- tetragonal Co5 Rh1 Ti4 Zr2 (I4/mmm, no. 139): MACE-MPA-0 (machine-learned potential) formation energy per atom -0.43 eV/atom
- trigonal Ga3 Ge2 O14 Sr3 Ta1 (P321, no. 150), In_Ge defect, sublattice concentration 1/4: DFT-LDA net magnetic moment of the simulation cell (spin only) 1 μB, largest atomic spin magnetic moment 0.247 μB